tetragonal MoNiZr2 in #123 | r2SCAN (remark: metallic, and in good metals electrons carry most of the heat) | ratio of bulk modulus to shear modulus: 3.37 | longitudinal elastic wave velocity (vl): 5.05 km s⁻¹ | speed of sound (transverse waves): 2.33 km s⁻¹ | average sound velocity: 2.62 km s⁻¹ | Debye temperature TD: 301 K | minimum lattice thermal conductivity: 0.80 W/m·K
monoclinic CrNiO5P in #15 | r2SCAN+U | ratio of bulk modulus to shear modulus: 1.81 | longitudinal elastic wave velocity (vl): 8.46 km s⁻¹ | speed of sound (transverse waves): 4.77 km s⁻¹ | average sound velocity: 5.31 km s⁻¹ | Debye temperature TD: 718 K | minimum lattice thermal conductivity: 2.1 W/m·K
tetragonal Bi2IrZr4 in #140 | r2SCAN (remark: metallic, and in good metals electrons carry most of the heat) | ratio of bulk modulus to shear modulus: 1.74 | longitudinal elastic wave velocity (vl): 4.04 km s⁻¹ | speed of sound (transverse waves): 2.31 km s⁻¹ | average sound velocity: 2.56 km s⁻¹ | Debye temperature TD: 264 K | minimum lattice thermal conductivity: 0.58 W/m·K
orthorhombic Ag3InZn2 in #59 | r2SCAN (remark: metallic, and in good metals electrons carry most of the heat) | ratio of bulk modulus to shear modulus: 3.11 | longitudinal elastic wave velocity (vl): 3.69 km s⁻¹ | speed of sound (transverse waves): 1.75 km s⁻¹ | average sound velocity: 1.97 km s⁻¹ | Debye temperature TD: 228 K | minimum lattice thermal conductivity: 0.60 W/m·K
orthorhombic IrNbRhRu in #47 | r2SCAN (remark: metallic, and in good metals electrons carry most of the heat) | ratio of bulk modulus to shear modulus: 1.73 | longitudinal elastic wave velocity (vl): 6.19 km s⁻¹ | speed of sound (transverse waves): 3.54 km s⁻¹ | average sound velocity: 3.93 km s⁻¹ | Debye temperature TD: 479 K | minimum lattice thermal conductivity: 1.2 W/m·K
orthorhombic In2O2Y5 in #74 | r2SCAN (remark: metallic, and in good metals electrons carry most of the heat) | ratio of bulk modulus to shear modulus: 2.10 | longitudinal elastic wave velocity (vl): 4.69 km s⁻¹ | speed of sound (transverse waves): 2.53 km s⁻¹ | average sound velocity: 2.83 km s⁻¹ | Debye temperature TD: 293 K | minimum lattice thermal conductivity: 0.66 W/m·K
orthorhombic GaPt2Sc2 in #71 | r2SCAN (remark: metallic, and in good metals electrons carry most of the heat) | ratio of bulk modulus to shear modulus: 3.18 | longitudinal elastic wave velocity (vl): 4.46 km s⁻¹ | speed of sound (transverse waves): 2.10 km s⁻¹ | average sound velocity: 2.36 km s⁻¹ | Debye temperature TD: 268 K | minimum lattice thermal conductivity: 0.70 W/m·K
monoclinic Bi2La4SeSn in #10 | r2SCAN+rVV10 (remark: metallic, and in good metals electrons carry most of the heat) | ratio of bulk modulus to shear modulus: 1.78 | longitudinal elastic wave velocity (vl): 3.68 km s⁻¹ | speed of sound (transverse waves): 2.08 km s⁻¹ | average sound velocity: 2.32 km s⁻¹ | Debye temperature TD: 212 K | minimum lattice thermal conductivity: 0.41 W/m·K
hexagonal Al4Sn2Y3 in #189 | r2SCAN (remark: metallic, and in good metals electrons carry most of the heat) | ratio of bulk modulus to shear modulus: 1.76 | longitudinal elastic wave velocity (vl): 5.10 km s⁻¹ | speed of sound (transverse waves): 2.90 km s⁻¹ | average sound velocity: 3.23 km s⁻¹ | Debye temperature TD: 340 K | minimum lattice thermal conductivity: 0.76 W/m·K
tetragonal AgMnPd2 in #123 | r2SCAN (remark: metallic, and in good metals electrons carry most of the heat) | ratio of bulk modulus to shear modulus: 3.08 | longitudinal elastic wave velocity (vl): 4.41 km s⁻¹ | speed of sound (transverse waves): 2.10 km s⁻¹ | average sound velocity: 2.36 km s⁻¹ | Debye temperature TD: 282 K | minimum lattice thermal conductivity: 0.77 W/m·K
triclinic C11H8CdClN3S in #2 | r2SCAN+rVV10 | ratio of bulk modulus to shear modulus: 2.47 | longitudinal elastic wave velocity (vl): 3.50 km s⁻¹ | speed of sound (transverse waves): 1.80 km s⁻¹ | average sound velocity: 2.01 km s⁻¹ | Debye temperature TD: 265 K | minimum lattice thermal conductivity: 0.77 W/m·K
Li(O2)4 in R-3m | r2SCAN (remark: metallic, and in good metals electrons carry most of the heat) | ratio of bulk modulus to shear modulus: 1.73 | longitudinal elastic wave velocity (vl): 4.09 km s⁻¹ | speed of sound (transverse waves): 2.34 km s⁻¹ | average sound velocity: 2.60 km s⁻¹ | Debye temperature TD: 336 K | minimum lattice thermal conductivity: 0.92 W/m·K